With r²SCAN, we obtain for magnesium orthosilicate (Mg2SiO4) (space group No. 74) a wavenumber of the lowest-lying optical phonon at the Brillouin zone centre (negative if imaginary) of 234.0 1/cm, a mean electronic dielectric constant ε∞ of 2.926 and a long-wavelength refractive index n∞ averaged over polarisation directions of 1.711. As measured, Mg2SiO4 (olivine) has a refractive index of 1.651 (at 589 nm, mean index).